Crystal; Theory; Remark; Thermochemical threshold energy at 0 K [eV]
gas-phase dissociative ionization e⁻ + SiH2(OMe)2 → SiH(OMe)2 + H⁺ + 2 e⁻; PBE0-D3(BJ)//ωB97X-D3(BJ); not checked against measurements; 17.45